Simulation summary

crystal  symmetry  functional  theoretical E_gap [eV]
K4ZnAs2  R-3m  hybrid DFT (HSE06)  1.32
SrAl2S4  Cccm  DD-r2SCANH with spin-orbit coupling  5.84
Ni2Ta6C3S6  C2/m  r2SCAN+rVV10  0.00
Mg2TaN3  C2/c  hybrid DFT (HSE06)  1.62